Calculated properties

With DFT (r2SCAN), we obtain for Ba11Os4O24 in I4_1/a a shortest Os–O distance of 1.85 angstrom and a shortest Ba–O distance of 2.53 angstrom.
Calculations on InGaTe3 in Cc with r2SCAN+rVV10 yield a ratio of bulk to shear moduli (K/G) of 1.79, a longitudinal acoustic velocity of 2.94 km/s, a sound velocity vT (shear mode) of 1.67 km/s, an average speed of sound of 1.85 km/s, a Debye temperature TD of 171 K and a κph,min of 0.34 W m-1 K-1.
Calculations on HfP in R3m with DFT (r2SCAN) yield a stiffness matrix element C11 of 247 GPa, a stiffness matrix element C12 of 86.3 GPa, a stiffness matrix element C13 of 108 GPa, a stiffness matrix element C33 of 263 GPa, a stiffness matrix element C44 of 118 GPa and a stiffness matrix element C14 of -21.2 GPa.
With r2SCAN+rVV10, we obtain for BaYCuTe3 in P2_1/m a calculated direct gap Eg,dir with spin-orbit coupling included of 0.48 eV.
With r2SCAN+rVV10, we obtain for Y8GeSb3Te4 in R-3m a shortest Y–Ge distance of 2.90 angstrom, a shortest Y–Sb distance of 3.02 angstrom and a shortest Y–Te distance of 3.11 angstrom.
Calculations on Mn2Pd3Ag in P4/mmm with DFT (r2SCAN) yield a mean atomic volume of 15.2 Å3/atom.
Calculations on C12H13CuN3O6 in P-1 with r2SCAN+rVV10 yield an electron occupation of the 2p subshell per nitrogen atom of 2.9, a mean energy of the filled nitrogen 2p states measured from the valence band edge of -6.31 eV, an electron occupation of the 1s subshell per hydrogen atom of 0.6, a mean energy of the filled hydrogen 1s states measured from the valence band edge of -6.76 eV, an electron occupation of the 3d subshell per copper atom of 9.2 and a mean energy of the filled copper 3d states measured from the valence band edge of -2.40 eV.
Calculations on C10H10Cl2 in P21 with r2SCAN+rVV10 shifted to the HSE06 gap yield a refractive index at 589 nm for light polarized along b of 1.78, an index of refraction at 25° to the a-axis for a wavelength of 589 nm of 1.80 and a principal index of refraction at λ = 589 nm with vibration direction 13° from c of 1.87.